Simulation summary

At the r2SCAN+D4 level, Sb₂S (P3̄m1, No. 164) shows a net magnetization of 0.00 μB/atom.

At the PBEsol level, Y3SiN (P4/mbm) shows a density ρ of 5.11 g/cc, a formation energy with respect to competing phases of 79 meV/atom and a total density of states (TDOS) at EF of 0.84 per eV per atom.